In3P2As (space group I-4m2)
functional: LDA
volume: 25.8 Å³ per atom

W2Mo3N5 (tungsten molybdenum nitride) (space group P-6m2, hexagonal), nitrogen-site phosphorus (PN) (site 1 of 3), x_P = 20%
functional: SCAN
density of states within about 0.4 eV of the Fermi level: 0.568 states/eV per atom

InMo4GeC2 (space group P-6m2, hexagonal)
functional: PET-OMat-S (machine-learned potential)
bulk modulus: 177 GPa

Ti2Sn intermetallic (space group I4/mmm, tetragonal), (001) slab, 18.0 Å thick film
functional: r²SCAN
work function: 3.54 eV

Ru3CoNiAl5 intermetallic (space group P4mm, tetragonal), neutral interstitial nitrogen (N_{i}), 40-atom supercell
functional: r²SCAN
largest shift of a host atom: 0.282 Å

rock-salt indium(III) phosphide, phosphorus-site tellurium (TeP), substituted fraction x = 1/27
functional: MACE-MPA-0 (machine-learned potential)
substitution energy: -0.48 eV

HfTiTa2Se8 (hafnium titanium tantalum selenide) (space group P-1, triclinic)
functional: mBEEF
density of states within about 0.4 eV of the Fermi level: 0.419 states/eV per atom

BiSO3F (space group P21/m), (010) surface, 7.1 Å film
functional: r²SCAN
ionization potential: 6.44 eV